Computed values

Task: estimate the SCAN+rVV10 result for a sheet of NbNi2SeTe2 [P21/m, #11] (1-layer-thick film).
Answer: electron work function 4.81 eV

Q: What does PBEsol give for YB6 [Pm-3m]?
A: The calculated E_gap is 0.00 eV.

Task: estimate the PBEsol result for O7Rb2Se2 [C2/c, #15].
Answer: calculated largest spacing between adjacent energy levels near the Fermi level 3.272 eV and calculated electronic gap between occupied and empty levels 3.272 eV

Task: estimate the PET-OMat-S (machine-learned potential) result for the (1 1 0) face of AuGaZr [F-43m, #216] (d_slab = 13.2 Å).
Answer: surface formation energy 1.68 J/m2

Task: estimate the r2SCAN result for CRh3Sc [Pm-3m, #221].
Answer: unit cell dimension a 4.069 Å
Measurements on it find a = 4.017 Å (filled Cu3Au type, slightly carbon-deficient ScRh3C1-x, in equilibrium with Rh and C).

Task: estimate the PBEsol result for the (11-20) face of CaMn2Sb2 [P-3m1, #164] (d_slab = 6.3 Å) (remark: not the ground state).
Answer: calculated E_gap 0.00 eV

Task: estimate the HISS result for the (0 1 0) face of CuK2NbSe4 [Fddd, #70] (d_slab = 16.7 Å) (remark: doubtful: it includes the strain energy of another functional's geometry).
Answer: surface formation energy 0.21 J/m2

Q: What does r2SCAN+D3(BJ) give for Al5In2P3Sb4 [R3m, #160]?
A: The formation energy is -0.30 eV per atom.

Task: estimate the LDA result for Hg2MgSe3 [Cm, #8] (remark: doubtful: the gap is so narrow that the bands may be crossed or inverted).
Answer: calculated E_gap 0.11 eV

Task: estimate the HSE06 result for the (10-10) face of Au5Ba [P6/mmm, #191] (d_slab = 8.0 Å).
Answer: electron work function 4.21 eV

Task: estimate the LDA result for Al4Ca2Pd3Pt3 [Cmmm, #65] (remark: doubtful: the cell and its end members may not have kept one structure).
Answer: formation energy referenced to the P6/mmm phases of CaPt3Al2 and CaPd3Al2 -9.661 meV per atom

Q: What does HSE06 give for In_Cu (site 1 of 2) in kesterite Cu2GeTe4Zn (site fraction 1/10) (remark: doubtful: it includes the strain energy of another functional's geometry)?
A: The energy of substitution is 1.05 eV.